Simulation summary

IrNb (P4/mmm), Bi atom occupying an Ir lattice site, 1 out of 16; DFT-HSE06; DOS within ~0.4 eV of EF: 0.555 states/eV per atom
PtS3SnTe (P3m1), neutral Te vacancy (VTe), cell size N_atoms = 24; rev-vdW-DF2; DOS within ~0.4 eV of EF: 0.325 states/eV per atom
GaIn4Se2Te3(010) surface (R3m), 4.2 Å thick film; DFT-HSE06 (remark: doubtful); theoretical E_gap: 0.6 eV
CuSiY(11-20) surface (P63/mmc), 6.1 Å thick film; DFT-r2SCAN; work function φ: 4.1 eV
Pd2Ta (Immm), Sb replacing Ta (SbTa), 1 in every 9 substituted; DFT-PBEsol; DOS within ~0.4 eV of EF: 0.604 states/eV per atom
IrRhSnZn, slab cut parallel to the (110) plane, thickness of about 9 Å, with substitution of the outermost Ir by Pt; DFT-PBEsol; DOS within ~0.2 eV of EF: 0.315 states/eV per atom
ZrCu2Si2 (Fmmm); optPBE-vdW; atomic volume: 15 Å^3/atom
CuNi4Ta (F-43m), Pd replacing Ni (PdNi), 1 in every 16 substituted; MS-PBEl; DOS within ~0.4 eV of EF: 0.696 states/eV per atom
Ba3Pd2Zn4(110) surface (C2/m), 8.3 Å thick film; DFT-r2SCAN; work function φ: 2.8 eV
CaGa4Ru4Sr7 (R3m); PET-OMAD-S (machine-learned potential); GH: 18.80 GPa; E_VRH: 48.99 GPa; C11: 76.44 GPa; C12: 44.78 GPa; C13: 17.92 GPa; C33: 66.56 GPa
Zn2SiF8 (C2/m); DFT-HSE06; unit-cell edge length a: 8.798 Å; lattice constant b: 6.511 Å; cell length c: 4.250 Å; crystal density: 4.240 g/cc; mean nearest-neighbour distance: 1.797 Å; conventional unit-cell parameter β: 89.80 deg
CuNb5Pt4(110) surface (P4/mmm), 5.9 Å thick film; DFT-PBEsol (remark: doubtful); DOS within ~0.2 eV of EF: 0.908 states/eV per atom
AlAs2In5N4 (P3m1), Cd replacing In (CdIn) (site 1 of 5), 1 in every 15 substituted; DFT-HSE06; DOS within ~0.4 eV of EF: 0.117 states/eV per atom
IrV3(110) surface (Fm-3m), 6.3 Å thick film; r2SCAN+rVV10; specific surface energy: 3.4 J m-2
CZn (P63/mmc), Ga replacing Zn (GaZn), doped with 6.25% gallium; r2SCAN+D3(BJ); unit-cell edge length a: 2.474 Å; cell length c: 19.89 Å; avg. dopant–NN distance (6 neighbors): 2.523 Å; lattice volume change on a per-atom basis: 1.477 %
Ge3Si9Sn4 (Pm), neutral Ge vacancy (VGe) (next to 2 Ge, 1 Si and 1 Sn), 32-atom cell, chemical potentials of the pure elements; OFR2 (remark: doubtful: it includes the strain energy of another functional's geometry); defect formation energy: 1.9 eV
I6LuSb (C2), ultrathin sheet, thickness 1 layer; r2SCAN+D4; theoretical minimum direct band gap: 3.000 eV
triple perovskite barium cobalt tantalate, neutral Ba vacancy (VBa) (site 1 of 2), 30-atom cell, chemical potentials of the pure elements; DFT-PBEsol; defect formation energy: 6.7 eV
Sc6BiSe3 (P21/m), (010) surface, 3.8 Å film; DFT-r2SCAN; theoretical E_gap: 0.0 eV
Au4Si (C2221), Ge replacing Si (GeSi), 1 in every 6 substituted; DFT-PBEsol; substitution energy E_sub: 0.5 eV
As3Ga2In (Pmm2), neutral Ga vacancy (VGa) (site 2 of 3), cell size N_atoms = 24; r2SCAN+D3(BJ); theoretical width of the largest electronic gap close to EF: 0.338 eV; theoretical ε(lowest unoccupied) − ε(highest occupied): 0.000 eV
ClCuIO2Sr2(100) surface (I4mm), 9.9 Å thick film; DFT-HSE06; work function φ: 4.7 eV
Br5Li2Mn (Cm); MGGAC; largest on-site spin moment: 3.944 μB
Sc6BiSb2Se3 (C2/m); DFT-r2SCAN; bulk modulus: 75 GPa